Crystal	Symmetry	Theory	B$_{0}$ [GPa]
Sr$_{2}$CaI$_{6}$	P$\bar{6}$2m	PBEsol	30